First-principles data

We ran scalar-relativistic r2SCAN on the Tc + Re system (two neutral atoms in free space) (putative electronic ground state) and found that its E(next) − E(lowest) for the electron configurations found at R = 0.35 Å is 0.77 eV, its E(next) − E(lowest) for the electron configurations found at R = 0.4 Å is 0.73 eV, its E(next) − E(lowest) for the electron configurations found at R = 0.45 Å is 0.23 eV, its E(next) − E(lowest) for the electron configurations found at R = 0.5 Å is 0.34 eV, its E(next) − E(lowest) for the electron configurations found at R = 0.6 Å is 0.05 eV and its E(next) − E(lowest) for the electron configurations found at R = 0.7 Å is 0.76 eV.